| compound | case | theory | remark | overall reaction energy per atom removed [eV] |
|---|---|---|---|---|
| α-AlF$_{3}$(11-20) surface | reaction Al* + 3 F* + 2 C2H6(g) → Al vacancy + AlF(C2H5)2(g) + 2 HF(g) at a top Al atom (originally bonded to 5 F), 1.39 nm² supercell | rev-vdW-DF2//r2SCAN+rVV10 | r2SCAN+rVV10 missed its lab check on which materials etch | 7.33 |
| GaF3(01-12) at its fivefold site | reaction Ga* + 3 F* + 3 NH3(g) → Ga vacancy + Ga(NH2)3(g) + 3 HF(g) at a top Ga atom (originally bonded to 5 F), 2.01 nm² cell | ωB97M-V//r2SCAN+rVV10 | r2SCAN+rVV10 missed its lab check on which materials etch | 5.85 |